DFT results

| Crystal | Space group | Case | Functional | Density of states within about 0.4 eV of the Fermi level [states/eV per atom] |
|---|---|---|---|---|
| Al1 Nb2 Ta1 | P4/mmm | - | DFT (PBEsol) | 0.696 |
| As1 Bi1 Hg1 | P3m1 | neutral V<sub>Hg</sub> center, 27-atom cell | rVV10 | 0.263 |
| ordered TaW<sub>0.5</sub>Mo<sub>0.5</sub>P<sub>2</sub> | P-6m2 | - | r2SCAN meta-GGA | 0.409 |
| C1 Mo6 N3 Ti2 | C2 | - | HISS | 0.333 |
| ordered Si<sub>0.5</sub>Ge<sub>0.25</sub>Sn<sub>0.25</sub> | Imm2 | neutral V<sub>Ge</sub> center, 32-atom cell | DFT-LDA | 0.208 |
| HfSnTe4 | P3m1 | Pb substituting for Sn, 1 in 4 | rev-vdW-DF2 | 0.480 |
| Ti2Ag | I4/mmm | Cd substituting for Ti, 5.56% Cd | DFT (PBEsol) | 0.795 |
| As4 La2 Pt3 Ru1 | P-4m2 | - | r²SCAN+SOC | 0.487 |